When W$_{2}$Se$_{3}$S (No. 8) is calculated with r²SCAN+D3(BJ), the calculated direct band gap is 1.512 eV.